Computed values

PET-OMat-S (machine-learned potential) run on TiZr2TaSi4 (No. 25) finished: E_form = -0.45 eV/atom
SevenNet-l3i5 (machine-learned potential) run on Ru2PtNiSi8 (R3m) finished: E_form = -0.42 eV/atom
PET-OMat-S (machine-learned potential) run on V2S3Se, sheet finished: E_form = -0.85 eV/atom
r²SCAN run on ordered Mg0.5Zn0.5Se (No. 160) (remark: doubtful: it includes the strain energy of another functional's geometry) finished: E_form = -1.14 eV/atom
PBEsol run on ordered Sc0.25In0.25Al0.5N (No. 111) finished: E_form = -1.12 eV/atom
r²SCAN run on CoAuCuIn (No. 216) (remark: doubtful: it includes the strain energy of another functional's geometry) finished: E_form = 0.10 eV/atom
PBE run on Sr2ScTaO6 (No. 15) (remark: doubtful: it includes the strain energy of another functional's geometry) finished: E_form = -3.20 eV/atom
PBEsol run on MgCo6P4 (No. 187) finished: E_form = -0.74 eV/atom
PBE run on ordered Ta0.5Nb0.5P (No. 44) finished: E_form = -1.00 eV/atom
PBEsol run on HfZr2O6 (No. 164) finished: E_form = -3.51 eV/atom
PET-MAD-S 1.6 (machine-learned potential) run on copper indium telluride (No. 123) finished: E_form = -0.09 eV/atom [observed: CuInTe2 (I-42d): formation enthalpy = -107.1 kJ/mol]
PBEsol run on MnPtAgSn (No. 216) finished: E_form = -0.10 eV/atom
LDA run on Pb8S7Se (Fmm2) (remark: doubtful: it includes the strain energy of another functional's geometry) finished: E_form = -0.55 eV/atom
AM05 run on Fe3Pd4Ni2Si3 (No. 164) (remark: doubtful: it includes the strain energy of another functional's geometry) finished: E_form = -0.31 eV/atom
PBE run on CaZn3O4 (No. 160) finished: E_form = -1.68 eV/atom
MACE-MPA-0 (machine-learned potential) run on MgPb3 (Pm-3m) finished: E_form = 0.00 eV/atom